First-principles data

* MnSn2O2Cl2 (C2/m), sheet, 2 layers: r2SCAN+rVV10 (remark: not the ground state) average nearest-neighbour interatomic distance 2.249 Å, vertical height h between the lowest and highest atoms 10.03 Å, average interlayer distance d 6.475 Å
* Au12CuIn3 (Amm2), neutral Au vacancy (site 5 of 7), 32-atom cell, from the pure elements: r2SCAN+SOC (remark: doubtful: it includes the strain energy of another functional's geometry) formation enthalpy 0.16 eV
* ordered SrZr<sub>0.5</sub>Ti<sub>0.5</sub>O<sub>3</sub> (C2/m), neutral Sr vacancy defect (v<sub>Sr</sub>), supercell size: 30 atoms: r2SCAN+rVV10 total magnetization of the cell 2 μ_B, maximum atom-resolved spin moment 0.224 μ_B
* Pt<sub>2</sub>AuSn<sub>6</sub> intermetallic (P-31m): LDA density of states N(E) averaged over approximately E<sub>F</sub> ± 0.2 eV 0.412 states/eV per atom
* MgCd<sub>3</sub>Hg<sub>3</sub>S<sub>7</sub> (magnesium cadmium mercury sulfide) (P1), Ga at the Hg position (Ga<sub>Hg</sub>) (site 1 of 3), 1/6 substitution: PBEsol substitutional energy -0.57 eV
* BaPt4Si4 (I4/m), (100) surface, 12.7 Å film: HSE06 (remark: doubtful: it includes the strain energy of another functional's geometry) surface formation energy 1.31 J m-2
* BeZnSe<sub>2</sub> (beryllium zinc selenide) (Pmn2<sub>1</sub>): r2SCAN+rVV10 calculated E<sub>gap</sub> 2.83 eV
* Ag2Cu (P-3m1), Cd substituting for Ag (site 1 of 3), 1 in 24: HSE06 density of states N(E) averaged over approximately E<sub>F</sub> ± 0.4 eV 0.227 states/eV per atom
* GePd<sub>3</sub>RuSi<sub>3</sub> (Pm): r2SCAN heat of formation -0.51 eV/atom
* CO<sub>5</sub>Ti<sub>4</sub>(100) surface (C2/m), thickness t = 6.1 Å: OFR2 (remark: doubtful) density of states N(E) averaged over approximately E<sub>F</sub> ± 0.2 eV 0.404 states/eV per atom
* Sc3Ir2Co (P-3m1): MACE-MPA-0 (machine-learned potential) heat of formation -0.82 eV/atom
* WIrRh intermetallic (P2<sub>1</sub>/m), (010) slab, thickness t = 4.3 Å: HISS calculated E<sub>gap</sub> 0.00 eV
* Ca2Al2O5 (Ima2), Ag substituting for Ca, 1 in 8: AM05 total magnetization of the cell 1 μ_B, maximum atom-resolved spin moment 0.352 μ_B
* Cs<sub>2</sub>PtSSe (Imm2), neutral antisite S on the Se sublattice (S<sub>Se</sub>), 35 atoms per supercell, pure elements as reference: MS-PBEl (remark: doubtful: it includes the strain energy of another functional's geometry) formation enthalpy -0.02 eV
* PtNiSb4 (P2/m), (110) surface, 6.3 Å film: HSE06 calculated E<sub>gap</sub> 0.32 eV
* Sr<sub>3</sub>PtAl<sub>3</sub>Sn<sub>2</sub> intermetallic (P-62m): r2SCAN crystal density 5.661 g/cm3, average nearest-neighbour interatomic distance 2.955 Å, a-axis length 7.556 Å, lattice constant c 4.605 Å, mean Al–neighbor distance (6 nearest neighbors) 2.886 Å
* α-CaB2H8 (Fddd): DD-PBE0 calculated widest DOS gap near the Fermi level E<sub>F</sub> 8.032 eV, calculated E<sub>LUMO</sub> − E<sub>HOMO</sub> 8.032 eV
* TiNi<sub>5</sub>Si (titanium nickel silicide) (P4/mmm), Ag at the Ni position (Ag<sub>Ni</sub>) (12-fold site), 1/20 substitution: MS-B86bl (remark: doubtful: it includes the strain energy of another functional's geometry) substitutional energy 1.68 eV
* Fe<sub>2</sub>Pt<sub>5</sub>Ni<sub>3</sub> intermetallic (P4/mmm): EAM (force field) Hill shear modulus 55.02 GPa, Hill Young's modulus E<sub>H</sub> 151.9 GPa, elastic stiffness constant C<sub>11</sub> 308.1 GPa, elastic stiffness constant C<sub>12</sub> 152.4 GPa, elastic stiffness constant C<sub>13</sub> 195.5 GPa, elastic stiffness constant C<sub>33</sub> 222.1 GPa
* A15 AsV<sub>3</sub>, Ti at the vanadium position (Ti<sub>V</sub>), 1/24 substitution: HSE06 calculated E<sub>LUMO</sub> − E<sub>HOMO</sub> 0.000 eV
* Cu<sub>2</sub>GeHgS<sub>2</sub>Se<sub>2</sub> (Fmm2): PBEsol (remark: without LO-TO splitting) highest phonon wavenumber at q = 0 (without LO–TO splitting) 331 cm⁻¹
* Sc<sub>5</sub>Pt<sub>4</sub>Zn intermetallic (P4/mmm), (110) slab, thickness t = 9.4 Å: PBEsol density of states N(E) averaged over approximately E<sub>F</sub> ± 0.2 eV 0.669 states/eV per atom
* Cd<sub>4</sub>Mg<sub>2</sub>S<sub>4</sub>SeTe (Cm): LDA orientationally averaged effective hole mass (harmonic average) 0.326 m0
* SrLaCu<sub>2</sub>Sb<sub>2</sub> (strontium lanthanum copper antimonide) (P-3m1), (11-20) slab, thickness t = 8.8 Å: N12-SX WF 2.96 eV